First-principles data

With LDA, we obtain for a P_Se center in Sn2SeO3 [R-3m, no. 166] (1 out of 4) a net spin moment of the cell of 1 μB and a largest spin moment on one atom of 0.246 μB.